Simulation summary

NaTaOH$_3$ in P-1, #2
functional: DFT (PBE)
enthalpy of formation: -0.7 eV/atom